First-principles data

CH4 on Si-terminated tetragonal WSi2(112) was studied in detailed balance with unit sticking on optB88-vdW//rev-vdW-DF2 (remark: the same calculation in rev-vdW-DF2 missed its lab check on binding energies), where its desorption rate constant at 200 °C, log10(k/s⁻¹) equals 10.8, its desorption rate constant at 300 °C, log10(k/s⁻¹) equals 10.9 and its desorption rate constant at 400 °C, log10(k/s⁻¹) equals 11.0.

NH3 adsorbate on RuAl(100), Al-terminated was studied in detailed balance with unit sticking on RPBE//rev-vdW-DF2 (remark: the same calculation in rev-vdW-DF2 missed its lab check on binding energies), where its desorption rate constant at 200 °C, log10(k/s⁻¹) equals 10.2, its desorption rate constant at 300 °C, log10(k/s⁻¹) equals 11.0 and its desorption rate constant at 400 °C, log10(k/s⁻¹) equals 11.5.